rVV10 gives Ga2PbBr6 (R3) (-4.5% biaxial strain in the (0001) plane, other dimensions held) a minimum optical phonon frequency ω_min at the Γ point (imaginary modes negative) of 28.83 cm-1.